VASP (HSE06) run on diamond (111) terminated with 2/3 H and 1/3 Br under −2% strain finished: IP = 5.57 eV